Crystal	Symmetry	Functional	Result
CuMnGaS3	#8	DFT-r2SCAN	elastic constant (C46) -7.6 GPa
C5H15NO6P2	#2	r²SCAN+rVV10	elastic constant (C24) 1.5 GPa; elastic constant (C25) -4.9 GPa; elastic constant (C26) 0.3 GPa; elastic constant (C34) 7.6 GPa; elastic constant (C35) -2.2 GPa; elastic constant (C36) 0.6 GPa